Computed values

With DFT-PBEsol, we obtain for La₃O₈Y (Cm) an elastic Debye temperature of 407.9 K.
With EAM (force field), we obtain for NiPt₃W (Cm) an elastic Debye temperature of 214.7 K.